DFT results

bare Mo(110) slab, surface Mo atom (bonded to H and 10 Mo, and to As of the adsorbate; level with the adsorbate-free surface's top heavy atom) beside reacted AsH3 (split into As (on Mo) and 3 × H (on Mo)), adsorbate coverage of 0.89 per nm² by r2SCAN ΔSCF on r2SCAN+rVV10 geometries (remark: its lab check passed, but had no case like this; other products may be lower) => Mo 3d5/2 binding energy (referenced to the Fermi level, calibrated to one measured line) 227.84 eV, EB(Mo 3d5/2) − EB(substrate Mo 3d5/2) -0.06 eV, initial-state term of ΔEB(Mo 3d5/2) relative to the substrate line 0.03 eV, final-state relaxation term in BE(Mo 3d5/2) − BE(substrate Mo 3d5/2) -0.09 eV